Simulation summary

- Ga3Al5Sb8 [Cm], neutral Al vacancy (site 3 of 4), 32-atom cell: r2SCAN calculated largest spacing between adjacent energy levels near the Fermi level 0.480 eV, calculated HOMO-LUMO energy gap ΔE$_{HL}$ 0.000 eV